| Formula | Space group | Case | Functional | Remark | Result |
|---|---|---|---|---|---|
| Hf2TiTa5Au2 | Pmma | (001) surface | r2SCAN meta-GGA | on (001), O next to Hf, H to Au | barrier to splitting gaseous H2O in r2SCAN 0.77 eV; barrier to splitting adsorbed H2O in r2SCAN 1.07 eV; transition-state energy for splitting H2O in r2SCAN 0.77 eV; energy of H2O's fragments side by side in r2SCAN -0.62 eV |
| CaNi7Pt48Zn7Sn | F-43m | (111) surface | r2SCAN meta-GGA | on the Ni3Pt12Zn side of (111), O next to Ni, H to Pt | barrier to splitting gaseous H2O in r2SCAN 0.36 eV; barrier to splitting adsorbed H2O in r2SCAN 1.03 eV; transition-state energy for splitting H2O in r2SCAN 0.36 eV |
| Hf11Au6N6(010) surface | Cmcm | - | r2SCAN meta-GGA | on the Hf side of (010), with the saddle 0.91 eV below the gas | barrier to splitting gaseous H2O in r2SCAN 0.00 eV |
| Ti13Sn8N7 | R-3m | (0001) surface | r2SCAN meta-GGA | on the first side of (0001), next to Sn | barrier to splitting gaseous H2O in r2SCAN 1.24 eV; barrier to splitting adsorbed H2O in r2SCAN 1.34 eV; transition-state energy for splitting H2O in r2SCAN 1.24 eV |
| NaY2Rh2O7(100) surface | Cmc2_1 | - | the study of a molecule's splitting in DFT (r²SCAN, on a path from the gas that only a learned potential relaxed) | on (100) | barrier to splitting gaseous H2O in r2SCAN 0.00 eV |
| Hf2TiOs2Au2(001) surface | I4/mmm | - | r2SCAN meta-GGA | on (001), next to Au | barrier to splitting gaseous H2O in r2SCAN 1.39 eV; barrier to splitting adsorbed H2O in r2SCAN 1.59 eV; transition-state energy for splitting H2O in r2SCAN 1.39 eV |
| Nb4MoC5(310) surface | I4/m | - | r2SCAN meta-GGA | on (310), with the saddle 0.19 eV below the gas | barrier to splitting gaseous H2O in r2SCAN 0.00 eV |
| TaNb2C3 | I4/mmm | (001) surface | r2SCAN meta-GGA | on the TaC side of (001), with the saddle 0.07 eV below the gas | barrier to splitting gaseous H2O in r2SCAN 0.00 eV |